DFT results

- monoclinic HfO2 (P21/c), Cu on Hf's site, net spin 2 μB at charge -1 and 1 μB at charge -2, in a metastable form at charge -2: HISS (remark: the spin is unsure; the host also self-traps holes; such values missed their lab check) vertical PL energy, valence band hole captured by the defect at q = -2 0.92 eV, vertical optical ionization energy, hole to the valence band, initial charge state -1 3.02 eV